HSE06-D3(BJ)//r²SCAN+rVV10 gives the reaction Zn* + 2 F* + 2 PEt3(g) → Zn vacancy + ZnF2(PEt3)2(g) at a top Zn atom (originally bonded to 4 F and 1 O) on fluorinated wurtzite ZnO(10-10), with 11.9 F per nm² (1.34 nm² cell) (remark: not checked against measurements; the surface is metastable, as it has a lower form) a ΔE_rxn per atom removed (overall reaction) of 0.32 eV. rev-vdW-DF2//r²SCAN+rVV10 predicts that the etch reaction HfF4(s) + CH3OH(g) → HfF3(OCH3)(g) + HF(g) of HfF4 (bulk) (space group C2/c) (remark: only r2SCAN+rVV10 has a lab check's verdict) has a ΔE_rxn per atom removed (overall reaction) of 2.31 eV.